DFT results

r2SCAN predicts that carbon occupying interstitial sites at the (111) twin boundary of MnP-structured NiSi (solute coverage 0.88 atoms/nm²) (remark: not checked against measurements) has a lowest segregation energy relative to the same kind of site in bulk NiSi (negative if bound) of -1.70 eV.